W (space group Pm-3n), I trapped at a vacancy, the lowest of the inequivalent W sites, vacancies in equilibrium, under 1 bar of I2, if no compound forms / PBEsol on rescaled r²SCAN geometries (remark: not checked against measurements) / log10 of the equilibrium concentration of dissolved I in atoms per host atom at 100 °C: -62.9 / log10 of the equilibrium concentration of dissolved I in atoms per host atom at 400 °C: -37.0 / log10 of the equilibrium concentration of dissolved I in atoms per host atom at 800 °C: -24.9
Ni (space group Fm-3m, No. 225), point defect I_i, ferromagnetic, I takes a site of Ni and pushes that atom out, under 1 bar each of HI and H2, if no compound forms / r²SCAN on rescaled RPBE geometries (remark: not checked against measurements; the lowest interstitial has a host atom off its site, which may take a high barrier to reach; in the undisturbed crystal it would dissolve less, bind to vacancies more strongly and perhaps move faster; the small cell strains the interstitial, raising its energy; this functional tends to overestimate metals' moments) / log10 of the equilibrium concentration of dissolved I in atoms per host atom at 100 °C: -110.1 / log10 of the equilibrium concentration of dissolved I in atoms per host atom at 400 °C: -62.6 / log10 of the equilibrium concentration of dissolved I in atoms per host atom at 800 °C: -40.5